Simulation summary

formula, system, functional, remark, result
a-SiO2 (4.1 OH/nm²), "band of the Si-O stretch of OH bonded to Si (the higher in wavenumber of 2 such; 2 modes per cell) at the reacting site before the step O-H* + O-Hf(C5H5)(NMe2)2* → (O)2Hf(C5H5)(NMe2)* + HNMe2 (earlier: HfCp(NMe2)3 binds at O-H and loses NMe2 as HNMe2), simulation cell of 1.5 nm²", r²SCAN+rVV10, "not checked against measurements; one small patch, and a learned potential made the glass", IR intensity per cell from the dynamic dipole normal to the surface 360 km/mol
"initially bare amorphous HfO2, then modified (added HCl: 7.5 per nm²)", "recoil ejection of HfCl4 from the surface, kick along the outward normal to the group HfCl4 as a whole with ligands that it shared with its neighbours, which has 2 Hf-Cl and 2 Cl-Hf bonds to the surface and whose Hf lies 2.09 Å below the highest atom, 1.19 nm² cell at 0 K", RPBE on r²SCAN geometries, not checked against measurements; a learned potential made the glass, frozen-fragment dissociation energy for loss of neutral HfCl4 2.97 eV